First-principles data

r2SCAN run on amorphous Ga2O3, Ga atom (bonded to 6 O; 3.67 Å from the defect) at interstitial H (charge -1; as H on metal; nearest metals Ga at 1.6 Å, Ga at 2.5 Å, Ga at 2.6 Å, Ga at 2.8 Å and Ga at 3.7 Å) (remark: not checked against measurements; a learned potential made the glass; usually not the lowest form at this charge; includes a lasting rearrangement of the glass; without the cell's charged background, about 0.2 eV higher per unit of positive charge; with the core hole its sign may differ) finished: initial-state Ga 1s core-level binding energy shift relative to the Ga average in the defect-free film = -0.62 eV, change in the atom's initial-state Ga 1s binding energy on introducing the defect = -0.14 eV
r2SCAN run on amorphous InGaZnO₄ (a-InGaZnO₄), Ga atom (bonded to 4 O; 3.95 Å from the defect) at interstitial H (charge +1; as a hydroxyl; nearest metals Ga at 2.5 Å, Ga at 2.6 Å, In at 2.6 Å, Ga at 2.9 Å and Zn at 3.1 Å) (remark: not checked against measurements; a learned potential made the glass; without the cell's charged background, about 0.2 eV higher per unit of positive charge; with the core hole its sign may differ) finished: initial-state Ga 1s core-level binding energy shift relative to the Ga average in the defect-free film = 0.28 eV, change in the atom's initial-state Ga 1s binding energy on introducing the defect = 0.08 eV
r2SCAN run on amorphous ternary oxide containing indium and gallium in a mole ratio of 1 to 1, Ga atom (bonded to 3 O and 1 H; to 4 O without the defect; 1.72 Å from the defect) at an O vacancy holding two H (charge +2; as one H on metal and a hydroxyl; the missing O was bonded to 1 In and 2 Ga; nearest metals Ga at 1.8 Å, Ga at 1.9 Å, In at 2.4 Å, Ga at 3.4 Å and In at 3.8 Å) (remark: not checked against measurements; a learned potential made the glass; without the cell's charged background, about 0.2 eV higher per unit of positive charge; with the core hole its sign may differ) finished: initial-state Ga 1s core-level binding energy shift relative to the Ga average in the defect-free film = 1.07 eV, change in the atom's initial-state Ga 1s binding energy on introducing the defect = 0.83 eV
r2SCAN run on amorphous phase of In-Ga-Zn-O with 3:1:1 cation stoichiometry, Ga atom (bonded to 4 O; 3.21 Å from the defect) at an O vacancy holding one H (charge -1; as H on metal; the missing O was bonded to 2 In and 2 Zn; nearest metals Zn at 2.0 Å, In at 2.3 Å, In at 2.4 Å, Ga at 2.5 Å and Zn at 2.6 Å) (remark: not checked against measurements; a learned potential made the glass; it may ionize in a larger cell; metals trap two of the electrons, and in HSE06 such forms are almost never as stable as charge +1; without the cell's charged background, about 0.2 eV higher per unit of positive charge; with the core hole its sign may differ) finished: initial-state Ga 1s core-level binding energy shift relative to the Ga average in the defect-free film = 0.10 eV, change in the atom's initial-state Ga 1s binding energy on introducing the defect = -0.04 eV
r2SCAN run on amorphous phase of In-Ga-Zn-O with 1:4:1 cation stoichiometry, Ga atom (bonded to 6 O; 3.73 Å from the defect) at interstitial H (charge -1; as H on metal; nearest metals Ga at 1.6 Å, Ga at 1.7 Å, Ga at 2.9 Å, Ga at 3.1 Å and Ga at 3.2 Å) (remark: not checked against measurements; a learned potential made the glass; usually not the lowest form at this charge; without the cell's charged background, about 0.2 eV higher per unit of positive charge; with the core hole its sign may differ) finished: initial-state Ga 1s core-level binding energy shift relative to the Ga average in the defect-free film = -0.33 eV, change in the atom's initial-state Ga 1s binding energy on introducing the defect = 0.01 eV
r2SCAN run on amorphous ternary oxide containing gallium and zinc in a mole ratio of 2 to 1, Ga atom (bonded to 4 O; 3.16 Å from the defect) at an O vacancy holding two H (charge +2; as one H on metal and a hydroxyl; the missing O was bonded to 3 Ga; nearest metals Ga at 1.6 Å, Ga at 2.0 Å, Ga at 2.3 Å, Zn at 3.1 Å and Ga at 3.2 Å) (remark: not checked against measurements; a learned potential made the glass; without the cell's charged background, about 0.2 eV higher per unit of positive charge; with the core hole its sign may differ) finished: initial-state Ga 1s core-level binding energy shift relative to the Ga average in the defect-free film = 0.05 eV, change in the atom's initial-state Ga 1s binding energy on introducing the defect = 0.03 eV
r2SCAN run on amorphous phase of In-Ga-Zn-O with 3:2:1 cation stoichiometry, Ga atom (bonded to 5 O; to 6 O without the defect; 2.37 Å from the defect) at an O vacancy holding one H (charge +1; as H on metal; the missing O was bonded to 2 In and 2 Ga; nearest metals In at 2.0 Å, Ga at 2.3 Å, In at 2.3 Å, Ga at 2.4 Å and In at 2.9 Å) (remark: not checked against measurements; a learned potential made the glass; without the cell's charged background, about 0.2 eV higher per unit of positive charge; with the core hole its sign may differ) finished: initial-state Ga 1s core-level binding energy shift relative to the Ga average in the defect-free film = -0.17 eV, change in the atom's initial-state Ga 1s binding energy on introducing the defect = 0.31 eV
r2SCAN run on amorphous ternary oxide containing indium and gallium in a mole ratio of 3 to 1, Ga atom (with a share of the trapped electrons; neighbours O at 1.94 and 1.94 Å; H at 1.76 Å; nearest metal In at 2.77 Å; 1.76 Å from the defect) at an O vacancy holding one H (charge -1; as H on metal; the missing O was bonded to 3 In and 1 Ga; nearest metals In at 2.1 Å, Ga at 2.2 Å, In at 2.5 Å, In at 2.7 Å and In at 3.7 Å) (remark: not checked against measurements; a learned potential made the glass; it may ionize in a larger cell; metals trap two of the electrons, and in HSE06 such forms are almost never as stable as charge +1; without the cell's charged background, about 0.2 eV higher per unit of positive charge; with the core hole its sign may differ) finished: initial-state Ga 1s core-level binding energy shift relative to the Ga average in the defect-free film = 0.18 eV, change in the atom's initial-state Ga 1s binding energy on introducing the defect = -0.11 eV
r2SCAN run on amorphous phase of In-Ga-Zn-O with 1:3:2 cation stoichiometry, Ga atom (neighbours O at 1.87, 1.89 and 1.90 Å; H at 1.56 Å; nearest metal Ga at 2.93 Å; 1.56 Å from the defect) at an O vacancy holding two H (charge +2; as one H on metal and a hydroxyl; the missing O was bonded to 1 In, 1 Ga and 2 Zn; nearest metals Ga at 1.7 Å, Zn at 2.1 Å, Zn at 2.3 Å, In at 2.8 Å and Ga at 3.5 Å) (remark: not checked against measurements; a learned potential made the glass; without the cell's charged background, about 0.2 eV higher per unit of positive charge; with the core hole its sign may differ) finished: initial-state Ga 1s core-level binding energy shift relative to the Ga average in the defect-free film = 0.93 eV, change in the atom's initial-state Ga 1s binding energy on introducing the defect = 0.35 eV
r2SCAN run on amorphous phase of In-Ga-Zn-O with 2:2:1 cation stoichiometry, Ga atom (bonded to 4 O; 3.66 Å from the defect) at interstitial H (charge -1; as H on metal; nearest metals Zn at 1.7 Å, Ga at 1.7 Å, Ga at 3.1 Å, Ga at 3.4 Å and Zn at 3.5 Å) (remark: not checked against measurements; a learned potential made the glass; usually not the lowest form at this charge; without the cell's charged background, about 0.2 eV higher per unit of positive charge; with the core hole its sign may differ) finished: initial-state Ga 1s core-level binding energy shift relative to the Ga average in the defect-free film = -0.03 eV, change in the atom's initial-state Ga 1s binding energy on introducing the defect = -0.07 eV
r2SCAN run on amorphous phase of In-Ga-Zn-O with 1:1:2 cation stoichiometry, Ga atom (neighbours O at 1.80, 1.80, 1.85 and 1.91 Å; nearest metal Zn at 2.98 Å; 2.42 Å from the defect) at interstitial H (charge +1; as a hydroxyl; nearest metals Ga at 2.4 Å, Zn at 2.5 Å, Ga at 3.2 Å, In at 3.3 Å and In at 3.6 Å) (remark: not checked against measurements; a learned potential made the glass; without the cell's charged background, about 0.2 eV higher per unit of positive charge; with the core hole its sign may differ) finished: initial-state Ga 1s core-level binding energy shift relative to the Ga average in the defect-free film = 0.07 eV, change in the atom's initial-state Ga 1s binding energy on introducing the defect = 0.43 eV
r2SCAN run on amorphous Ga-Zn oxide (Ga:Zn = 1:2), Ga atom (neighbours O at 1.81, 1.84, 1.86 and 1.88 Å; nearest metal Zn at 2.79 Å; 2.88 Å from the defect) at an O vacancy (charge +2; the missing O was bonded to 2 Ga and 2 Zn; nearest metals Zn at 1.6 Å, Zn at 2.1 Å, Ga at 2.4 Å, Ga at 2.9 Å and Zn at 3.1 Å) (remark: not checked against measurements; a learned potential made the glass; includes a lasting rearrangement of the glass; without the cell's charged background, about 0.2 eV higher per unit of positive charge; with the core hole its sign may differ) finished: initial-state Ga 1s core-level binding energy shift relative to the Ga average in the defect-free film = 0.13 eV, change in the atom's initial-state Ga 1s binding energy on introducing the defect = 0.36 eV